First-principles data

Compound & Space group & Theory & Effective mass of electrons [m_0] \\
\hline
Cs$_{3}$KNa$_{2}$P$_{3}$H$_{3}$ & R3 & mTASK & 0.65 \\